Simulation summary

r²SCAN predicts that Pt8Ge5As3Se8 (P1, no. 1) has a cell volume per atom of 18.9 Å3/atom.